Computed values

gas-phase reaction WF4I2 + HI → WF3I3 + HF by CCSD(T)//ωB97X-D3(BJ) (remark: the same calculation in ωB97M-V missed its lab check on activation energies; its basis overbinds saddles with such heavy atoms, so the barrier is probably too low) -> activation enthalpy at 298 K (from separated reactants, singlet path) 108.6 kJ/mol
homogeneous gas reaction in which TiHF3 and SiH4 swap ligands to yield TiH2F2 and SiH3F by PBE0-D3(BJ)//ωB97X-D3(BJ) (remark: not checked against measurements; the saddle lies below the separated products) -> activation enthalpy at 298 K (from separated reactants, singlet path) 82.0 kJ/mol
gas-phase reaction TiBr2I2 + HI → TiBrI3 + HBr by PW6B95-D3(BJ)//ωB97X-D3(BJ) (remark: the same calculation in ωB97M-V missed its lab check on activation energies) -> activation enthalpy at 298 K (from separated reactants, singlet path) 51.8 kJ/mol
gas-phase reaction RhCp(CO)2 + HBr = RhBr(CO)2 + CpH by PBE0-D3(BJ)//ωB97X-D3(BJ) (remark: the same calculation in ωB97M-V missed its lab check on activation energies; a lower saddle may exist) -> activation enthalpy at 298 K (from separated reactants, singlet path) 80.9 kJ/mol